Calculated properties

With ωB97X-D3(BJ), we obtain for the reactant complex of the gas-phase ligand exchange TiHCl3 + BH3 → TiH2Cl2 + BH2Cl (singlet) a distance between the B and Cl atoms that become bonded in the reaction of 3.51 Å and a B-Cl Mayer bond order (bond formed by the reaction) of 0.00.
With ωB97X-D3(BJ), we obtain for the entrance-channel complex of the gas-phase TiH2Cl2 + BH3 → TiH3Cl + BH2Cl exchange reaction (S = 0) a distance between the B and Cl atoms that become bonded in the reaction of 3.69 Å and a B-Cl Mayer bond order (bond formed by the reaction) of 0.00.
Calculations on the entrance-channel complex of the gas-phase SnH3Cl + BH3 → SnH4 + BH2Cl exchange reaction (S = 0) with ωB97X-D3(BJ) yield a distance between the B and Cl atoms that become bonded in the reaction of 4.06 Å and a B-Cl Mayer bond order (bond formed by the reaction) of 0.02.